First-principles data

## amorphous TiO2 with 4.1 OH per nm², reaction butanal → butanal* (bound by its C and its O), 1.46 nm² cell, gas at 10 Pa
transition-state theory on r2SCAN+rVV10 results
remark: this method missed its lab check on sticking probabilities; one patch of a glass that a learned potential made; with estimated vibrations
log10 of the prefactor of the reaction from the adsorbed state in s⁻¹ (250 °C): 12.1
log10 of the rate constant of the reaction from the adsorbed state in s⁻¹ (250 °C): 8.1

## bare (100) face of TiN, reaction [C2H2N3]* + MoCl5 → Cl* + [C2H2N3]MoCl4* at a full inhibitor layer of 1,2,4-triazole (bound by triazole → C2H2N3* + ½ H2; 5.6 per nm²), 1.78 nm² cell, gas at 10 Pa
transition-state theory on r2SCAN+rVV10 results
remark: not checked against measurements; from a constrained structure, not a true saddle; with estimated vibrations
log10 of the prefactor of the reaction from the adsorbed state in s⁻¹ (400 °C): 13.2
log10 of the rate constant of the reaction from the adsorbed state in s⁻¹ (400 °C): -22.0